crystal  space group  case  method  remark  average strain perpendicular to the loading direction [%]
ordered W0.5Mo0.5Se2  P-3m1  [11-20] axis strained uniaxially by -0.5%  PBE+D3(BJ)  -  0.092
layered LiCoO2  -  [0001] axis strained uniaxially by +0.5%  DFT-PBE  -  -0.072
ZnSiO3  R32  [0001] axis strained uniaxially by +3.6%  DFT-PBE  -  -0.626
Fe3Pt2Ni3  P4mm  [110] axis strained uniaxially by -4.5%  DFT-PBEsol  -  1.251
TiAlO3  R3c  +3% uniaxial strain along [1-100]  DFT-PBEsol  -  -1.003
FeCoO2  P3m1  [0001] axis strained uniaxially by +1.5%  DFT-PBEsol  doubtful  -0.581
YAl3O6  R3  [0001] axis strained uniaxially by +2.4%  DFT-r2SCAN  -  -0.399
ordered CdSe0.5Te0.5  R-3m  [0001] axis strained uniaxially by +1.2%  DFT-PBEsol  -  -0.411